DFT results

| Crystal | Symmetry | Theory | Remark | Bulk modulus [GPa] |
|---|---|---|---|---|
| Br7 I1 Mg2 V2 | Cm, No. 8 | rVV10 | not the ground state | 23 |
| Al3 Cu2 Sc1 | P6/mmm, No. 191 | PBEsol | - | 110 |